First-principles data

* UO2(O2)·4H2O (space group C2/c): r2SCAN+rVV10 and r2SCAN mean polar LO phonon energy 69 meV
* Cu3PS4 (space group I-42m): r2SCAN meta-GGA mean polar LO phonon energy 44 meV
* CaBiO(PO4) (space group P-1): r2SCAN meta-GGA mean polar LO phonon energy 57 meV
* Y3LaS6 (space group #11): r2SCAN meta-GGA mean polar LO phonon energy 39 meV
* CdHoCsTe3 (space group #63): r2SCAN+rVV10 and r2SCAN mean polar LO phonon energy 16 meV
* Zn4B6O12Se (space group #217): r2SCAN meta-GGA mean polar LO phonon energy 81 meV
* normal spinel Mg2SnO4 (space group Fd-3m): r2SCAN meta-GGA mean polar LO phonon energy 74 meV
* thallium arsenic selenide (space group #160): r2SCAN+rVV10 and r2SCAN mean polar LO phonon energy 13 meV
* MgCdSeS (space group R3m): r2SCAN+rVV10 and r2SCAN mean polar LO phonon energy 37 meV
* AgPSe3 (space group #12): r2SCAN+rVV10 and r2SCAN mean polar LO phonon energy 19 meV
* LaSe2F (space group #2): r2SCAN meta-GGA mean polar LO phonon energy 26 meV
* Be2TeSe (space group P-4m2): r2SCAN meta-GGA mean polar LO phonon energy 64 meV
* half-Heusler ZrFeTe: r2SCAN meta-GGA mean polar LO phonon energy 39 meV
* Cu3YS3 (space group #162): r2SCAN meta-GGA mean polar LO phonon energy 34 meV
* silver orthosilicate (space group #86): r2SCAN meta-GGA mean polar LO phonon energy 35 meV
* lanthanum zinc pentaborate (space group #14): r2SCAN meta-GGA mean polar LO phonon energy 69 meV